* Ru(0001)-(2×2) with 0.25 ML of O in hcp sites, C atom (in CH3; bonded to 3 H, and to Ru of the surface; one of 2 alike) of reacted InMe3 (split into CH3In (on Ru) and 2 × CH3 (on Ru)), surface coverage 0.99 nm⁻²: r2SCAN ΔSCF on r2SCAN+rVV10 geometries (remark: its lab check passed, but had no case like this; other products may be lower) C 1s core-level binding energy relative to EF (calibrated against one experimental peak) 282.56 eV
* amorphous indium gallium zinc oxide with an atomic ratio of In:Ga:Zn = 1:3:6, Zn atom (bonded to 4 O; 2.94 Å from the defect) at an O vacancy (charge +2; the missing O was bonded to 1 In and 2 Zn; nearest metals In at 2.3 Å, Zn at 2.6 Å, Zn at 2.9 Å, Zn at 2.9 Å and Zn at 3.1 Å): LAK on r2SCAN geometries (remark: such values missed their lab check; a learned potential made the glass) ⁶⁷Zn quadrupole coupling constant (C_Q) -15.7 MHz
* cubic cadmium sulphide (No. 216), As_Cd, Δμi = 0 for all elements, relative to the elemental phases: HSE06 (remark: not checked against measurements) formation energy ΔEf with the Fermi level at the center of the bandgap 2.37 eV, energetically most favorable charge state, Fermi level halfway between VBM and CBM 1 e, formation energy in the +3 charge state with the Fermi level at the valence band maximum 0.53 eV, formation energy in the +1 charge state with the Fermi level at the valence band maximum 1.31 eV
* 4H-silicon carbide, B_i, 4H polytype, charge +2, spin 1/2, about C3v symmetry, nucleus: Si with 4 C at 1.87 to 1.94 Å, 2.46 Å from the atom with the most spin, mean of 3 alike: PBEsol on HSE06 geometries integrated spin magnetization in the atom's Voronoi volume 0.045 electrons
* gas-phase reaction BCl2(O2CH) → BHCl2 + CO2: ωB97M(2)//PBE0-D3(BJ) (remark: not checked against measurements) ΔrH(298 K) 56.7 kJ mol⁻¹
* amorphous InGaZnO4 bearing 6.9 OH groups per square nanometer, surface O atom (bonded to H and In, and to Al of the adsorbate; donating an H bond to O; 0.2 Å above the adsorbate-free surface's top heavy atom) beside reacted AlMe3 (split into C2H6Al (on O) and CH3 (on Ga)), surface coverage 0.86 nm⁻²: PBEsol ΔSCF on r2SCAN+rVV10 geometries (remark: its lab check passed, but had no case like this; one small patch, and a learned potential made the glass; the surface is metastable, as it has a lower form; other products may be lower) O 1s binding energy (referenced to the vacuum level of the adsorbate-free surface, calibrated to one measured line) 536.88 eV, XPS chemical shift of O 1s from the substrate component 2.24 eV
* gas-phase dissociative ionization e⁻ + CoCp(CO)(N2) → CoCp(CO)⁺ + N2 + 2 e⁻: r2SCAN-D4//ωB97X-D3(BJ) (remark: not checked against measurements; a ground state's spin is unsure) thermodynamic threshold energy at 0 K 8.34 eV
* bare monoclinic HfO2(-111), one impact of a neutral 50 eV Ar atom, incident along the normal, on a line that passes 0.83 Å from O 1.0 Å below the top and 1.46 Å from Hf 1.5 Å below the top, slab at 0 K, at the moment of the greatest force on the projectile: RPBE on r2SCAN geometries (remark: not checked against measurements; one trajectory, not a mean) potential energy change ΔE_pot from the resting slab and far-off projectile 23.42 eV
* NiSi2 (Fm-3m), S on Ni's site: PBEsol (remark: not checked against measurements) formation energy relative to the unstrained crystal at -1.5% hydrostatic volume strain 167 meV, formation energy relative to the unstrained crystal at +1.5% hydrostatic volume strain -168 meV, change in defect formation energy at +2% biaxial strain in the (001) plane -26 meV, change in defect formation energy at -1% strain under uniaxial stress along [100] 32 meV, change in defect formation energy at +1% strain under uniaxial stress along [100] -5 meV
* PH3 on Si-terminated RhSi(011) (MnP prototype, axes b < a < c): rev-vdW-DF2 (remark: this method missed its lab check on binding energies) ΔG_ads (harmonic approximation, 200 °C, 10 Pa) 0.10 eV, ΔG_ads (harmonic approximation, 300 °C, 10 Pa) 0.33 eV, ΔG_ads (harmonic approximation, 400 °C, 10 Pa) 0.57 eV
* orthorhombic Pca2_1 ZrO2 with La and Gd on 6.25% and 6.25% of the cation sites and compensating V_O on 3.12% of the O sites, fully relaxed, one Zr28La2Gd2O62 special quasirandom structure (SQS), single-domain, x_1 along the long axis and x_3 along P, with P referenced to fluorite: r2SCAN (remark: not checked against measurements; the polar phase is strongly distorted) C44 58 GPa, C55 54 GPa, C66 74 GPa
* RhSn2 (No. 140), cell and coordinates from the r²SCAN meta-GGA: HSE06 + Boltzmann transport with a constant mean free path (remark: not checked against measurements) relative resistivity change in a transverse magnetic field (orbital effect, averaged over three axes, B times mean free path of 100 T nm) 2.0 %, relative resistivity change in a transverse magnetic field (orbital effect, averaged over three axes, B times mean free path of 1000 T nm) 51 %, longitudinal orbital MR (three-axis average, field × mean free path = 100 T nm) 1.3 %, longitudinal orbital MR (three-axis average, field × mean free path = 1000 T nm) 19 %